Computed values

| Formula | System | Method | Remark | Result |
|---|---|---|---|---|
| N diffusion along the coincidence interface of Rh(111) with O-terminated α-quartz SiO2(0001) | matched at 13:4 surface cells, rotated by 13.9°, SiO2 strained by -1.5% and -1.5% | DFT-PBEsol | the same calculation in r2SCAN missed its lab check; an idealized interface | excess energy of N on a substitutional site over the most favorable N configuration there 0.35 eV |
| N diffusion in Cu (bulk) | - | DFT-r2SCAN | this method missed its lab check | excess energy of N on a substitutional site over the most favorable N configuration there 0.80 eV; energy of the N interstitial relative to the lowest-energy N configuration there 0.00 eV |
| N diffusion along the coincidence interface of Ru(0001) with N-terminated wurtzite AlN(000-1) | matched at 4:3 surface cells, rotated by 30°, AlN strained by 0.5% and 0.5% | DFT-PBEsol | the same calculation in r2SCAN missed its lab check; an idealized interface | excess energy of N on a substitutional site over the most favorable N configuration there 0.16 eV; energy of the N interstitial relative to the lowest-energy N configuration there 0.00 eV |